Computed values

AlH3(N(CH3)3) adsorbed on Al/Co-terminated CoAl(110) precovered with 6.6 Cl per nm², slab area 0.91 × 10⁻¹⁴ cm² per cell; rev-vdW-DF2 (remark: the layer rearranges into a higher form than its reference, and a lower one may exist); shortest Al–Co bond length between adsorbate and surface: 2.46 Å; shortest Al(adsorbate)–Al(surface) bond length: 2.66 Å; shortest H–Co bond length between adsorbate and surface: 1.56 Å; shortest H–Al bond length between adsorbate and surface: 1.70 Å; d_Al–N of the adsorbed species: 2.10 Å; d_C–N of the adsorbed species: 1.49 Å